{"compound": "tetragonal Ba2CrWO6", "space_group": "I4/mmm, no. 139", "method": "r²SCAN+U", "vibrational Helmholtz free energy at 50 K [meV per atom]": 56, "vibrational Helmholtz free energy at 100 K [meV per atom]": 54, "vibrational Helmholtz free energy at 200 K [meV per atom]": 41, "vibrational Helmholtz free energy at 298 K [meV per atom]": 20, "vibrational Helmholtz free energy at 600 K [meV per atom]": -83, "vibrational Helmholtz free energy at 1000 K [meV per atom]": -275}
{"compound": "NH4Al(CO3)(OH)2", "space_group": "Pnma", "method": "r²SCAN+rVV10", "vibrational Helmholtz free energy at 50 K [meV per atom]": 199, "vibrational Helmholtz free energy at 100 K [meV per atom]": 199, "vibrational Helmholtz free energy at 200 K [meV per atom]": 194, "vibrational Helmholtz free energy at 298 K [meV per atom]": 186, "vibrational Helmholtz free energy at 600 K [meV per atom]": 139, "vibrational Helmholtz free energy at 1000 K [meV per atom]": 37}
{"compound": "orthorhombic Cd2GeP4", "space_group": "Pnma, no. 62", "method": "r²SCAN", "vibrational Helmholtz free energy at 50 K [meV per atom]": 40, "vibrational Helmholtz free energy at 100 K [meV per atom]": 36, "vibrational Helmholtz free energy at 200 K [meV per atom]": 19, "vibrational Helmholtz free energy at 298 K [meV per atom]": -8, "vibrational Helmholtz free energy at 600 K [meV per atom]": -131, "vibrational Helmholtz free energy at 1000 K [meV per atom]": -353}
{"compound": "rhombohedral ordered In0.5Ga0.5F3", "space_group": "R-3, no. 148", "method": "r²SCAN", "vibrational Helmholtz free energy at 50 K [meV per atom]": 54, "vibrational Helmholtz free energy at 100 K [meV per atom]": 52, "vibrational Helmholtz free energy at 200 K [meV per atom]": 40, "vibrational Helmholtz free energy at 298 K [meV per atom]": 20, "vibrational Helmholtz free energy at 600 K [meV per atom]": -81, "vibrational Helmholtz free energy at 1000 K [meV per atom]": -271}
{"compound": "ZnV2Te2O10", "space_group": "P-1", "method": "r²SCAN", "vibrational Helmholtz free energy at 50 K [meV per atom]": 70, "vibrational Helmholtz free energy at 100 K [meV per atom]": 68, "vibrational Helmholtz free energy at 200 K [meV per atom]": 59, "vibrational Helmholtz free energy at 298 K [meV per atom]": 42, "vibrational Helmholtz free energy at 600 K [meV per atom]": -44, "vibrational Helmholtz free energy at 1000 K [meV per atom]": -212}
{"compound": "orthorhombic Cu2SnTe3", "space_group": "Imm2, no. 44", "method": "r²SCAN+rVV10", "vibrational Helmholtz free energy at 50 K [meV per atom]": 21, "vibrational Helmholtz free energy at 100 K [meV per atom]": 14, "vibrational Helmholtz free energy at 200 K [meV per atom]": -13, "vibrational Helmholtz free energy at 298 K [meV per atom]": -52, "vibrational Helmholtz free energy at 600 K [meV per atom]": -215, "vibrational Helmholtz free energy at 1000 K [meV per atom]": -490}
{"compound": "tetragonal MgNiO2", "space_group": "P4/mmm, no. 123", "method": "r²SCAN+U", "vibrational Helmholtz free energy at 50 K [meV per atom]": 68, "vibrational Helmholtz free energy at 100 K [meV per atom]": 67, "vibrational Helmholtz free energy at 200 K [meV per atom]": 62, "vibrational Helmholtz free energy at 298 K [meV per atom]": 49, "vibrational Helmholtz free energy at 600 K [meV per atom]": -26, "vibrational Helmholtz free energy at 1000 K [meV per atom]": -182}
{"compound": "orthorhombic La2SiO4Te", "space_group": "Pbcm, no. 57", "method": "r²SCAN", "vibrational Helmholtz free energy at 50 K [meV per atom]": 63, "vibrational Helmholtz free energy at 100 K [meV per atom]": 60, "vibrational Helmholtz free energy at 200 K [meV per atom]": 47, "vibrational Helmholtz free energy at 298 K [meV per atom]": 26, "vibrational Helmholtz free energy at 600 K [meV per atom]": -76, "vibrational Helmholtz free energy at 1000 K [meV per atom]": -265}
{"compound": "orthorhombic Ba2BN2F", "space_group": "Pnma, no. 62", "method": "r²SCAN", "vibrational Helmholtz free energy at 50 K [meV per atom]": 64, "vibrational Helmholtz free energy at 100 K [meV per atom]": 60, "vibrational Helmholtz free energy at 200 K [meV per atom]": 44, "vibrational Helmholtz free energy at 298 K [meV per atom]": 19, "vibrational Helmholtz free energy at 600 K [meV per atom]": -95, "vibrational Helmholtz free energy at 1000 K [meV per atom]": -300}
{"compound": "rhombohedral Y6SbO12", "space_group": "R-3, no. 148", "method": "r²SCAN", "vibrational Helmholtz free energy at 50 K [meV per atom]": 59, "vibrational Helmholtz free energy at 100 K [meV per atom]": 58, "vibrational Helmholtz free energy at 200 K [meV per atom]": 49, "vibrational Helmholtz free energy at 298 K [meV per atom]": 31, "vibrational Helmholtz free energy at 600 K [meV per atom]": -59, "vibrational Helmholtz free energy at 1000 K [meV per atom]": -236}
{"compound": "MoO2", "space_group": "Fm-3m", "method": "r²SCAN+U", "vibrational Helmholtz free energy at 50 K [meV per atom]": 79, "vibrational Helmholtz free energy at 100 K [meV per atom]": 78, "vibrational Helmholtz free energy at 200 K [meV per atom]": 73, "vibrational Helmholtz free energy at 298 K [meV per atom]": 62, "vibrational Helmholtz free energy at 600 K [meV per atom]": -5, "vibrational Helmholtz free energy at 1000 K [meV per atom]": -148}
{"compound": "monoclinic Mn2PtSe6", "space_group": "C2/m, no. 12", "method": "r²SCAN+rVV10", "vibrational Helmholtz free energy at 50 K [meV per atom]": 30, "vibrational Helmholtz free energy at 100 K [meV per atom]": 27, "vibrational Helmholtz free energy at 200 K [meV per atom]": 7, "vibrational Helmholtz free energy at 298 K [meV per atom]": -23, "vibrational Helmholtz free energy at 600 K [meV per atom]": -158, "vibrational Helmholtz free energy at 1000 K [meV per atom]": -396}
{"compound": "tetragonal BaSm2PdO5", "space_group": "P4/mbm, no. 127", "method": "r²SCAN", "vibrational Helmholtz free energy at 50 K [meV per atom]": 51, "vibrational Helmholtz free energy at 100 K [meV per atom]": 48, "vibrational Helmholtz free energy at 200 K [meV per atom]": 35, "vibrational Helmholtz free energy at 298 K [meV per atom]": 12, "vibrational Helmholtz free energy at 600 K [meV per atom]": -96, "vibrational Helmholtz free energy at 1000 K [meV per atom]": -296}
{"compound": "tetragonal C24H20BCs (caesium tetraphenylborate)", "space_group": "I-42m, no. 121", "method": "r²SCAN+rVV10", "vibrational Helmholtz free energy at 50 K [meV per atom]": 217, "vibrational Helmholtz free energy at 100 K [meV per atom]": 216, "vibrational Helmholtz free energy at 200 K [meV per atom]": 211, "vibrational Helmholtz free energy at 298 K [meV per atom]": 203, "vibrational Helmholtz free energy at 600 K [meV per atom]": 161, "vibrational Helmholtz free energy at 1000 K [meV per atom]": 70}
{"compound": "MnSnSb2O8", "space_group": "Cmmm", "method": "r²SCAN+U", "vibrational Helmholtz free energy at 50 K [meV per atom]": 70, "vibrational Helmholtz free energy at 100 K [meV per atom]": 69, "vibrational Helmholtz free energy at 200 K [meV per atom]": 61, "vibrational Helmholtz free energy at 298 K [meV per atom]": 46, "vibrational Helmholtz free energy at 600 K [meV per atom]": -35, "vibrational Helmholtz free energy at 1000 K [meV per atom]": -197}
{"compound": "rhombohedral TiVO3", "space_group": "R-3, no. 148", "method": "r²SCAN+U", "vibrational Helmholtz free energy at 50 K [meV per atom]": 70, "vibrational Helmholtz free energy at 100 K [meV per atom]": 70, "vibrational Helmholtz free energy at 200 K [meV per atom]": 63, "vibrational Helmholtz free energy at 298 K [meV per atom]": 50, "vibrational Helmholtz free energy at 600 K [meV per atom]": -25, "vibrational Helmholtz free energy at 1000 K [meV per atom]": -180}
{"compound": "tetragonal Ag2ZnSiTe4", "space_group": "I-4, no. 82", "method": "r²SCAN+rVV10", "vibrational Helmholtz free energy at 50 K [meV per atom]": 23, "vibrational Helmholtz free energy at 100 K [meV per atom]": 15, "vibrational Helmholtz free energy at 200 K [meV per atom]": -13, "vibrational Helmholtz free energy at 298 K [meV per atom]": -53, "vibrational Helmholtz free energy at 600 K [meV per atom]": -217, "vibrational Helmholtz free energy at 1000 K [meV per atom]": -495}
{"compound": "monoclinic K2HfF6 (potassium hafnium fluoride)", "space_group": "C2/c, no. 15", "method": "r²SCAN", "vibrational Helmholtz free energy at 50 K [meV per atom]": 46, "vibrational Helmholtz free energy at 100 K [meV per atom]": 43, "vibrational Helmholtz free energy at 200 K [meV per atom]": 29, "vibrational Helmholtz free energy at 298 K [meV per atom]": 5, "vibrational Helmholtz free energy at 600 K [meV per atom]": -106, "vibrational Helmholtz free energy at 1000 K [meV per atom]": -312}
{"compound": "Cs3Mo4O4(PO4)3", "space_group": "P1", "method": "r²SCAN+U", "vibrational Helmholtz free energy at 50 K [meV per atom]": 76, "vibrational Helmholtz free energy at 100 K [meV per atom]": 73, "vibrational Helmholtz free energy at 200 K [meV per atom]": 60, "vibrational Helmholtz free energy at 298 K [meV per atom]": 41, "vibrational Helmholtz free energy at 600 K [meV per atom]": -53, "vibrational Helmholtz free energy at 1000 K [meV per atom]": -230}
{"compound": "tetragonal ordered Mg0.2Cd0.8O", "space_group": "I4/m, no. 87", "method": "r²SCAN", "vibrational Helmholtz free energy at 50 K [meV per atom]": 46, "vibrational Helmholtz free energy at 100 K [meV per atom]": 44, "vibrational Helmholtz free energy at 200 K [meV per atom]": 31, "vibrational Helmholtz free energy at 298 K [meV per atom]": 8, "vibrational Helmholtz free energy at 600 K [meV per atom]": -100, "vibrational Helmholtz free energy at 1000 K [meV per atom]": -302}
{"compound": "rhombohedral CdCrF6", "space_group": "R-3, no. 148", "method": "r²SCAN+U", "vibrational Helmholtz free energy at 50 K [meV per atom]": 53, "vibrational Helmholtz free energy at 100 K [meV per atom]": 50, "vibrational Helmholtz free energy at 200 K [meV per atom]": 36, "vibrational Helmholtz free energy at 298 K [meV per atom]": 13, "vibrational Helmholtz free energy at 600 K [meV per atom]": -94, "vibrational Helmholtz free energy at 1000 K [meV per atom]": -293}
{"compound": "monoclinic Ca2VO3(AsO4)", "space_group": "Cm, no. 8", "method": "r²SCAN", "vibrational Helmholtz free energy at 50 K [meV per atom]": 72, "vibrational Helmholtz free energy at 100 K [meV per atom]": 70, "vibrational Helmholtz free energy at 200 K [meV per atom]": 60, "vibrational Helmholtz free energy at 298 K [meV per atom]": 43, "vibrational Helmholtz free energy at 600 K [meV per atom]": -45, "vibrational Helmholtz free energy at 1000 K [meV per atom]": -216}
{"compound": "monoclinic gadolinium tungstate", "method": "r²SCAN", "vibrational Helmholtz free energy at 50 K [meV per atom]": 70, "vibrational Helmholtz free energy at 100 K [meV per atom]": 68, "vibrational Helmholtz free energy at 200 K [meV per atom]": 56, "vibrational Helmholtz free energy at 298 K [meV per atom]": 38, "vibrational Helmholtz free energy at 600 K [meV per atom]": -55, "vibrational Helmholtz free energy at 1000 K [meV per atom]": -232}
{"compound": "rhombohedral BaCo(PO4)2", "space_group": "R-3, no. 148", "method": "r²SCAN+U", "vibrational Helmholtz free energy at 50 K [meV per atom]": 89, "vibrational Helmholtz free energy at 100 K [meV per atom]": 87, "vibrational Helmholtz free energy at 200 K [meV per atom]": 79, "vibrational Helmholtz free energy at 298 K [meV per atom]": 65, "vibrational Helmholtz free energy at 600 K [meV per atom]": -9, "vibrational Helmholtz free energy at 1000 K [meV per atom]": -160}
{"compound": "half-Heusler MgCuSb", "method": "r²SCAN", "vibrational Helmholtz free energy at 50 K [meV per atom]": 29, "vibrational Helmholtz free energy at 100 K [meV per atom]": 25, "vibrational Helmholtz free energy at 200 K [meV per atom]": 6, "vibrational Helmholtz free energy at 298 K [meV per atom]": -25, "vibrational Helmholtz free energy at 600 K [meV per atom]": -161, "vibrational Helmholtz free energy at 1000 K [meV per atom]": -402}
{"compound": "cubic Cr23C6", "space_group": "Fm-3m, no. 225", "method": "r²SCAN", "vibrational Helmholtz free energy at 50 K [meV per atom]": 56, "vibrational Helmholtz free energy at 100 K [meV per atom]": 55, "vibrational Helmholtz free energy at 200 K [meV per atom]": 46, "vibrational Helmholtz free energy at 298 K [meV per atom]": 29, "vibrational Helmholtz free energy at 600 K [meV per atom]": -62, "vibrational Helmholtz free energy at 1000 K [meV per atom]": -239}
{"compound": "Mg6Sn2Ge", "space_group": "Immm", "method": "r²SCAN", "vibrational Helmholtz free energy at 50 K [meV per atom]": 32, "vibrational Helmholtz free energy at 100 K [meV per atom]": 29, "vibrational Helmholtz free energy at 200 K [meV per atom]": 11, "vibrational Helmholtz free energy at 298 K [meV per atom]": -17, "vibrational Helmholtz free energy at 600 K [meV per atom]": -147, "vibrational Helmholtz free energy at 1000 K [meV per atom]": -378}
{"compound": "orthorhombic Y3MnO6", "space_group": "Cmc21, no. 36", "method": "r²SCAN+U", "vibrational Helmholtz free energy at 50 K [meV per atom]": 60, "vibrational Helmholtz free energy at 100 K [meV per atom]": 59, "vibrational Helmholtz free energy at 200 K [meV per atom]": 50, "vibrational Helmholtz free energy at 298 K [meV per atom]": 33, "vibrational Helmholtz free energy at 600 K [meV per atom]": -57, "vibrational Helmholtz free energy at 1000 K [meV per atom]": -231}
{"compound": "monoclinic LiYO2", "method": "r²SCAN", "vibrational Helmholtz free energy at 50 K [meV per atom]": 64, "vibrational Helmholtz free energy at 100 K [meV per atom]": 63, "vibrational Helmholtz free energy at 200 K [meV per atom]": 55, "vibrational Helmholtz free energy at 298 K [meV per atom]": 40, "vibrational Helmholtz free energy at 600 K [meV per atom]": -44, "vibrational Helmholtz free energy at 1000 K [meV per atom]": -211}
{"compound": "tetragonal ordered Hg0.5Cd0.5S2C2N2", "space_group": "I-4, no. 82", "method": "r²SCAN", "vibrational Helmholtz free energy at 50 K [meV per atom]": 82, "vibrational Helmholtz free energy at 100 K [meV per atom]": 77, "vibrational Helmholtz free energy at 200 K [meV per atom]": 59, "vibrational Helmholtz free energy at 298 K [meV per atom]": 33, "vibrational Helmholtz free energy at 600 K [meV per atom]": -84, "vibrational Helmholtz free energy at 1000 K [meV per atom]": -290}
{"compound": "alpha-elemental nitrogen", "space_group": "Pa-3, no. 205", "method": "r²SCAN+rVV10", "vibrational Helmholtz free energy at 50 K [meV per atom]": 82, "vibrational Helmholtz free energy at 100 K [meV per atom]": 72, "vibrational Helmholtz free energy at 200 K [meV per atom]": 37, "vibrational Helmholtz free energy at 298 K [meV per atom]": -7, "vibrational Helmholtz free energy at 600 K [meV per atom]": -181, "vibrational Helmholtz free energy at 1000 K [meV per atom]": -463}
{"compound": "tetragonal Cs2SrV4O12", "space_group": "P4/mmm, no. 123", "method": "r²SCAN", "vibrational Helmholtz free energy at 50 K [meV per atom]": 66, "vibrational Helmholtz free energy at 100 K [meV per atom]": 63, "vibrational Helmholtz free energy at 200 K [meV per atom]": 48, "vibrational Helmholtz free energy at 298 K [meV per atom]": 25, "vibrational Helmholtz free energy at 600 K [meV per atom]": -81, "vibrational Helmholtz free energy at 1000 K [meV per atom]": -276}